First-principles data

PET-OMAD-S (machine-learned potential) run on cubic MgTe [F4̄3m, #216], under uniaxial strain of -1% in the [110] direction finished: energy relative to the unstrained cell = 0.282 meV/atom, uniaxial stress, positive in tension = -0.266 GPa
DFT (r2SCAN) run on α-AgGaO2 [R-3m], +1% uniaxial strain along [11-20] finished: energy relative to the unstrained cell = 0.788 meV/atom, uniaxial stress, positive in tension = 2.090 GPa
PET-OMat-S (machine-learned potential) run on chi-Co₃W, under uniaxial strain of -2% in the [0001] direction finished: energy relative to the unstrained cell = 6.522 meV/atom, uniaxial stress, positive in tension = -9.101 GPa
r2SCAN+rVV10 run on beta-HfMo2O8 [C2/c], +2% biaxial strain in the (001) plane finished: energy relative to the unstrained cell = 6.476 meV/atom, mean in-plane stress, positive in tension = 3.913 GPa
DFT-LDA run on rhombohedral Cd₃Hg₂S₄Se [R3m, #160], (0001) plane strained biaxially by +2% finished: energy relative to the unstrained cell = 5.978 meV/atom, mean in-plane stress, positive in tension = 1.885 GPa
r2SCAN+D3(BJ) run on rhombohedral Zn₃Mg₂SSe₄ [R3m, #160], (101̄0) plane strained biaxially by +1.6% finished: energy relative to the unstrained cell = 3.829 meV/atom, mean in-plane stress, positive in tension = 1.647 GPa
PET-OMat-S (machine-learned potential) run on tetragonal RuSrBa₂O₆ [I4/m, #87], (001) plane strained biaxially by -0.5% (remark: not the ground state) finished: energy relative to the unstrained cell = 0.441 meV/atom, mean in-plane stress, positive in tension = -0.890 GPa
DFT (PBEsol) run on Zn4As2IBr [I-4], +0.8% biaxial strain in the (100) plane finished: energy relative to the unstrained cell = 0.490 meV/atom, mean in-plane stress, positive in tension = 0.382 GPa
DFT (PBEsol) run on tetragonal SnSe₂ [I4̄2d, #122], under uniaxial strain of -1.5% in the [110] direction (remark: doubtful: it relaxed to a cell whose proportions differ from the given one's by over 8%) finished: energy relative to the unstrained cell = 0.248 meV/atom, uniaxial stress, positive in tension = -0.188 GPa
mBEEF run on InGa2AlSb2As2 [Cm], -3% uniaxial strain along [001], other dimensions held finished: energy relative to the unstrained cell = 7.226 meV/atom, uniaxial stress, positive in tension = -3.247 GPa
DFT (PBEsol) run on orthorhombic Cd₄ZnSSe₄ [Imm2, #44], +3% shear deformation between [100] and [010] finished: energy relative to the unstrained cell = 0.777 meV/atom, shear stress = 0.317 GPa
SevenNet-l3i5 (machine-learned potential) run on orthorhombic CrNb₅ [Cmmm, #65], (010) plane strained biaxially by -3.6% finished: energy relative to the unstrained cell = 23.06 meV/atom, mean in-plane stress, positive in tension = -5.513 GPa
GFN1-xTB (tight binding) run on tetragonal Al₅P₄As [I4̄m2, #119], under uniaxial strain of -3.6% in the [100] direction finished: energy relative to the unstrained cell = 9.212 meV/atom, uniaxial stress, positive in tension = -3.919 GPa
DFT (r2SCAN) run on monoclinic ScAlN₂ [C2/m, #12], (100) plane strained biaxially by +3% finished: energy relative to the unstrained cell = 29.49 meV/atom, mean in-plane stress, positive in tension = 14.92 GPa
rSCAN run on Cd3Se2Te [P3m1], +1.5% biaxial strain in the (0001) plane finished: energy relative to the unstrained cell = 3.087 meV/atom, mean in-plane stress, positive in tension = 1.145 GPa
r2SCAN+rVV10 run on rhombohedral BaCO₃ [R3m, #160], (0001) plane strained biaxially by +1% (remark: doubtful: it relaxed to a cell whose proportions differ from the given one's by over 8%) finished: energy relative to the unstrained cell = 0.864 meV/atom, mean in-plane stress, positive in tension = 0.941 GPa
PET-OMat-S (machine-learned potential) run on tetragonal La₂O₂Se [I4/mmm, #139], (001) plane strained biaxially by -0.5% finished: energy relative to the unstrained cell = 0.607 meV/atom, mean in-plane stress, positive in tension = -0.941 GPa
DFT (r2SCAN) run on Mg2GaBiO6 [R3], -1.5% biaxial strain in the (10-10) plane finished: energy relative to the unstrained cell = 4.694 meV/atom, mean in-plane stress, positive in tension = -4.649 GPa
DFT-LDA run on monoclinic AgNaF₂ [P2₁/m, #11], under uniaxial strain of -1% in the [100] direction finished: energy relative to the unstrained cell = 0.389 meV/atom, uniaxial stress, positive in tension = -1.005 GPa
DFT (r2SCAN) run on AcAgOSe [P4/nmm], +1% biaxial strain in the (110) plane finished: energy relative to the unstrained cell = 1.525 meV/atom, mean in-plane stress, positive in tension = 1.130 GPa
MS2 run on tetragonal CaRbCsCl₄ [I4mm, #107], (001) plane strained biaxially by -1.2% finished: energy relative to the unstrained cell = 1.381 meV/atom, mean in-plane stress, positive in tension = -0.601 GPa
PET-MAD-S 1.6+D3(BJ) (machine-learned potential) run on fluorite-type SrCl₂, (001) plane strained biaxially by -1.5% finished: energy relative to the unstrained cell = 3.558 meV/atom, mean in-plane stress, positive in tension = -1.383 GPa
mBEEF run on CsH2I [Pmmn], +1.6% biaxial strain in the (001) plane finished: energy relative to the unstrained cell = 0.514 meV/atom, mean in-plane stress, positive in tension = 0.190 GPa
r2SCAN-L run on rhombohedral InCdAsS [R3m, #160], under uniaxial strain of +0.75% in the [0001] direction finished: energy relative to the unstrained cell = 0.173 meV/atom, uniaxial stress, positive in tension = 0.618 GPa
DFT (r2SCAN) run on α-quartz GeO₂, (0001) plane strained biaxially by +1.5% finished: energy relative to the unstrained cell = 1.391 meV/atom, mean in-plane stress, positive in tension = 1.074 GPa
SevenNet-0 (machine-learned potential) run on tetragonal CuSrAsF [P4/nmm, #129], +3.38% shear deformation between [100] and [001] finished: energy relative to the unstrained cell = 1.603 meV/atom, shear stress = 0.814 GPa
vdW-DF3-opt1 run on orthorhombic SiTe₂ [Ibam, #72], (001) plane strained biaxially by +0.75% finished: energy relative to the unstrained cell = 0.339 meV/atom, mean in-plane stress, positive in tension = 0.205 GPa
AM05 run on orthorhombic Cd₅MgTe₆ [C222, #21], +4.5% shear deformation between [010] and [001] finished: energy relative to the unstrained cell = 3.935 meV/atom, shear stress = 0.826 GPa
SOGGA run on SrSi2-type BaSi₂, (001) plane strained biaxially by -2.4% finished: energy relative to the unstrained cell = 8.422 meV/atom, mean in-plane stress, positive in tension = -2.296 GPa
SevenNet-l3i5 (machine-learned potential) run on tetragonal InRu₂Y₃ [P4/mmm, #123], (110) plane strained biaxially by +1% finished: energy relative to the unstrained cell = 0.935 meV/atom, mean in-plane stress, positive in tension = 0.656 GPa
DFT (PBEsol) run on monoclinic YBS₃ [C2/m, #12], +2.25% biaxial strain parallel to (001), zero out-of-plane strain finished: energy relative to the unstrained cell = 10.40 meV/atom, mean in-plane stress, positive in tension = 4.039 GPa
PET-MAD-S 1.6 (machine-learned potential) run on GeSi5C5Sn [P3m1], +1.6% biaxial strain in the (0001) plane, other dimensions held finished: energy relative to the unstrained cell = 7.726 meV/atom, mean in-plane stress, positive in tension = 5.948 GPa